Computed values

| formula | space group | case | functional | remark | result |
|---|---|---|---|---|---|
| WF₆ on clean amorphous HfO₂ | - | coverage 0.84 per nm², reacted: split into WF5 (on Hf and O) and F (on Hf), 1 W-F bond opened | r2SCAN+rVV10 | not checked against measurements; one small patch, and a learned potential made the glass; other products may be lower | adsorption energy with surface reaction, referenced to the gas-phase molecule (exothermic negative) -3.46 eV |
| gallium mononitride | - | Cd on the Ga site complexed with S on the N site (CdGa–SN), charge +1, spin 1/2, about C1 symmetry, nucleus: Ga with 4 N at 1.93 to 1.95 Å, 1.95 Å from the atom with the most spin, the lower in isotropic coupling's size of 2 such | DD-PBE0 on HSE06 geometries | the isotropic part lacks core polarization | isotropic hyperfine parameter a(⁶⁹Ga) -71.2 MHz; axial hyperfine coupling constant b of ⁶⁹Ga (with A∥ = a + 2b) 1.73 MHz |
| α-cristobalite SiO₂(101) with single silanols (one OH per surface Si) at 4.9 per nm² | - | reaction O-InEt2* + O3 → O-InEt(OOOEt)* (oxidant's insertion; following O-H* + InEt3 → O-InEt2* + C2H6; the grafted In is bonded to one O and one OH of the surface), 1.63 nm² cell | r2SCAN+rVV10 | its electronic state is in doubt | ΔZPE of the transition state relative to the separated reactants -0.04 eV |
| a-Al₂O₃ surface at a coverage of 7.2 F nm⁻² | - | etch step HCl(g) → Cl (on 1 Al) + H (on 1 O), with the surface's O-Al and O-Al parted (HCl splitting its H-Cl bond, starting over Al and O), 1.11 nm² cell | RPBE//r2SCAN+rVV10 | not checked against measurements; one patch of a glass that a learned potential made; other bonds change too; the surface is metastable, as it has a lower form | energy of the same dissociation relative to the separated reactants, product in its lowest-energy structure found even if bonded otherwise than in the equation -0.50 eV |
| (0001)-oriented β-Si₃N₄ with 6.0 NH₂ and 6.0 NH surface species per nm² | - | band of the antisymmetric Mo-Cl stretch of Cl bonded to Mo (one mode per cell) at the reacting site after the step N-MoCl4* + NH3 → N-MoCl3(NH2)* + HCl (earlier: MoCl5 binds at N-H and loses Cl as HCl; one surface proton had also moved), 1.5 nm² cell | r2SCAN+rVV10 | not checked against measurements; the product may have lower forms; less sure, as it couples to atoms that were held | integrated IR absorption intensity per cell, polarised along the surface normal 0.3 km/mol |
| vacant N site near the interface of Si₃N₄ on both polar faces of Al₀.₂₅Ga₀.₇₅N | - | 0.8 Å into the Al0.25Ga0.75N from interface 2, the N face, (000-1), of Al0.25Ga0.75N against Si3N4, total charge +2, reaction: H in the N vacancy → the vacancy + H on a nearby anion | HSE06 + transition-state theory with a kT/h prefactor | one path at one site in one model; not checked against measurements | lg(k_f/s⁻¹), ZPE-corrected, at 125 °C -10.4; lg(k_f/s⁻¹), ZPE-corrected, at 400 °C -0.7; common logarithm of the zero-point-corrected back-reaction rate in s⁻¹ at 125 °C -28.4; common logarithm of the zero-point-corrected back-reaction rate in s⁻¹ at 400 °C -11.3 |
| aqueous species Bi(C₂H₃N₃)₂(H₂O)₆³⁺ | - | square antiprismatic, singlet, ligand bound by 2 ring N, protonated at ring N ×2; ligand, in any protonation state: 1,2,4-triazole | ωB97M-V/SMD//B3LYP-D4 with no outer waters | - | HOMO energy level (E_HOMO) -10.732 eV; E_LUMO (possibly a diffuse state) 0.422 eV; continuum-model energy of solvation -1558.1 kJ mol⁻¹; dipole moment (origin at the center of mass) 3.15 D |
| free-standing (101) slab of polar orthorhombic (Pca21) Hf₀.₅Zr₀.₅O₂ with 8 cation layers | - | polar axis c, Hf and Zr in alternate planes, with 1 × (O replaced by N on the positive face and O replaced by F on the negative face) per 37 Å² cell | PBEsol on r2SCAN+rVV10 geometries | not checked against measurements; the bare film is only metastable | energy change from the bare film (per pair of charges put on the faces, taking up HF and NH3 and giving off H2O, negative if favorable) -0.309 eV |
| SiBrI₃(ads) → SiBrI₂(ads) + I(ads) on tetragonal MoSi₂(110) (Mo/Si termination) | - | - | optB88-vdW//rev-vdW-DF2 | the same calculation in rev-vdW-DF2 missed its lab check; the barrier may be too low, as DFT didn't follow the whole path | forward activation barrier from the adsorbed reactant 0.29 eV; E_a,app (from the gas-phase reactant) -2.90 eV |
| Si2N2O | Cmc21 | C on N's site next to P on Si's site, charge -1, spin 1/2, about C1 symmetry, nucleus: O with 1 Si at 1.63 Å and 1 P at 1.74 Å, 1.74 Å from the atom with the most spin | PBEsol on HSE06 geometries | this charge is never the stable one | isotropic ¹⁷O hyperfine constant A_iso -109 MHz; A_dip(¹⁷O) (A∥ = A_iso + 2A_dip) -23.1 MHz; ¹⁷O nuclear quadrupole coupling e²Qq/h -4.99 MHz; local spin population from Voronoi analysis 0.158 electrons |
| Nb_Sn in free-standing monolayer 1T-SnS₂ | - | - | r2SCAN+rVV10 | such values missed their lab check | transition level ε(+/0) measured from the VBM 0.92 eV; transition level ε(+/0) measured down from the CBM 1.03 eV; position of the +1/0 defect transition level relative to E_vac -6.19 eV; transition level ε(0/-) measured from the VBM 1.67 eV; transition level ε(0/-) measured down from the CBM 0.29 eV; position of the 0/-1 defect transition level relative to E_vac -5.45 eV |
| pristine In₀.₅Ga₀.₅As(110) | - | surface Ga atom (bonded to 3 As, and to C of the adsorbate; 0.2 Å below the adsorbate-free surface's top heavy atom) beside reacted GaMe3 (split into C2H6Ga (on As) and CH3 (on Ga)), coverage 0.69 per nm² | r2SCAN+rVV10 | the alloy is an ordered stand-in; other products may be lower | Ga-As bond length (min) 2.46 Å; distance from Ga to its farthest bonded As neighbor 2.57 Å; Ga–C(ads) bond length 1.97 Å |
| rutile-phase GeO₂ (space group P42/mnm) with 6.25% of the Ge atoms replaced by Nb (2.2×10²¹ cm⁻³) | - | periodic array of neutral dopants, at the undoped r2SCAN lattice, no spin-orbit coupling | LAK on r2SCAN geometries | not checked against measurements | niobium character of the conduction band edge 0.6 %; minority-minus-majority spin splitting of the conduction band minimum (CBM) 0.011 eV |
| B-for-Si substitution at a Si dangling bond whose Si is back-bonded to two C and one N, near the nitrided SiO₂/4H-SiC(112̄0) interface | - | 0.7 Å into the 4H-SiC from interface 1 | r²SCAN | one site in one model; not checked against measurements | passivation reaction energy (negative if exothermic) exchanging atoms with α-rhombohedral B and Si (Fermi level at mid-gap of 4H-SiC) -0.33 eV |
| amorphous 2:1:1 indium-gallium-zinc oxide | - | Ga atom (with a share of the trapped electrons; neighbours O at 1.86, 1.91 and 1.91 Å; nearest metal Ga at 2.41 Å; 1.0 Å from the defect) at an O vacancy with one H 2.2 Å away (charge -1; as H on metal; the missing O was bonded to 1 In and 2 Ga; the metals nearest to the vacant site are Ga at 1.0 Å, Ga at 1.8 Å, In at 2.7 Å, In at 3.0 Å and Zn at 3.4 Å) | r²SCAN | such values missed their lab check; a learned potential made the glass; metals trap two of the electrons, and in HSE06 such forms are almost never as stable as charge +1; the sign means little, as η is near 1 | C_Q(⁷¹Ga) 26.7 MHz; asymmetry parameter of the nuclear quadrupole interaction 0.98 |
| complexation equilibrium [Fe(C₂H₄NO₂)₂(H₂O)₂]⁺ + C₂H₄NO₂⁻ ⇄ [Fe(C₂H₄NO₂)₃] + 2 H₂O in water | - | ligand, in any protonation state: glycinate | r2SCAN-D4/SMD//B3LYP-D4 with 12 explicit outer waters | the same calculation in ωB97M-V/SMD missed its lab check; the method's mean absolute error on like measurements is 2.9 log units | base-10 logarithm of the binding constant K at 25 °C 4.4 |
| first activated complex in the rupture of the Si-O bond of the SiO₂ model cluster Si(OH)₃-OSi(OH)₃ by H2O in aqueous medium | - | 6 further explicit waters, in pure water, associative path; at this point: Si-O forms | B3LYP-D4/C-PCM | - | internuclear distance of the scissile Si–O bond to the leaving group 1.637 Å; magnitude of the imaginary wavenumber 96 1/cm; Si-O distance (forming bond) 2.187 Å; angle θ between the incipient bond and the bond to the leaving group (LG) 85 deg |
| germanium | - | substitutional Tc (TcGe), net spin 1 μB at charge 0 and 0 μB at charge -1 | r²SCAN | one charge would lose its carrier to a band | generalized coordinate change ΔQ, charge states 0/-1 0.98 amu^½ Å; peak atomic displacement for the 0/-1 charge-state pair 0.04 Å |
| tetragonal rutile tin(IV) oxide | - | Ga on the Sn site complexed with the O vacancy (GaSn–VO), charge +2, spin 1/2, about Cs symmetry, nucleus: Ga with 5 O at 1.84 to 2.19 Å, part of the defect, 2.19 Å from the atom with the most spin | PBEsol on HSE06 geometries | the isotropic part lacks core polarization | isotropic hyperfine parameter a(⁶⁹Ga) -37.8 MHz; axial hyperfine coupling constant b of ⁶⁹Ga (with A∥ = a + 2b) -0.93 MHz |
| TiO₂/HfO₂ superlattice (anatase structure, (100) orientation) | - | 2 and 1 cation planes in turn, stress-free, space group Imma, the ideal anatase cell's axes | PBEsol on r2SCAN+rVV10 geometries | this method missed its lab check; functionals give different space groups | clamped-ion permittivity ε_∞,a 6.01; optical dielectric constant along the b axis 5.81; electronic (ion-clamped) permittivity along c 5.54 |
| bilayer of BiTeI (Te-Bi-I from the bottom) on BiTeI (I-Bi-Te from the bottom) sliding from AcB CaB to AcB AbC stacking | - | sites lettered from the bottom, anions in capitals | LDA | not checked against measurements | shear-type domain boundary energy (Frenkel-Kontorova) 0.654 eV/nm; tensile domain wall energy (Frenkel-Kontorova model) 1.099 eV/nm; width of a tensile stacking boundary according to the Frenkel-Kontorova model 3.50 nm |
| Li on Ti's site in amorphous TiSi | - | mean over sites | PBEsol on r2SCAN geometries | not checked against measurements; a learned potential made the glass | substitution energy relative to bulk Li and bulk Ti 1.16 eV |
| InAlP₂:Mg (P-4m2, [Mg] = 6.8×10²⁰ cm⁻³, 6.25% of Al sites) | - | ordered alloy, periodic array of neutral dopants, at the undoped r2SCAN lattice, no spin-orbit coupling | HSE06 on r2SCAN geometries | this method missed its lab check | c-axis optical mass m*_opt (undoped host, rigid bands, same hole concentration) 0.710 m_e; Drude optical mass transverse to c for the rigid valence bands of the undoped host with the same number of holes 0.606 m_e |
| free-standing (010) slab of polar orthorhombic (Pca21) ZrO₂ with 4 cation layers | - | polar axis c, bare | HSE06 on r2SCAN+rVV10 geometries | not checked against measurements; it may have no barrier to the lower form; only metastable | surface energy (mean of both faces) 1.73 J/m^2; E_rel (reference: bulk monoclinic P21/c) 784.4 meV per cation; magnitude of the vacuum-level offset between the two faces 0.00 eV |